First-principles data

We ran rev-vdW-DF2 on a neutral Te interstitial in NaZr2AsTe2 in R-3m (24-atom cell, from the pure elements) (remark: doubtful: it includes the strain energy of another functional's geometry) and found that its formation energy is 2.63 eV.
We ran TM on the (100) intermetallic TiNiCu2 surface in P4/nmm, tetragonal (9.2 Å film) (remark: doubtful: it includes the strain energy of another functional's geometry) and found that its surface energy is 2.65 J/m².
When the (010) surface of BaIn4Sb2 in C2/m (5.1 Å film) is calculated with DFT-r2SCAN, the density of states within about 0.2 eV of the Fermi level is 0.441 states/eV per atom.
We ran r2SCAN+SOC on a Na dopant on a Nb site (Na_Nb) in intermetallic Nb3Ir in Pm-3n, cubic (1 in 24) (remark: doubtful) and found that its substitution energy is 3.20 eV.